Computed values

Compound	Symmetry	System	Theory	Result
monoclinic MgBe₂H₆	No. 15	reaction: release_H2	the RPA on a reaction (on r²SCAN's orbitals)	reaction energy for H₂ release in the random phase approximation 0.31 eV per molecule
orthorhombic Ti₂NbC₃	No. 62	-	r²SCAN	bulk modulus B0 281 GPa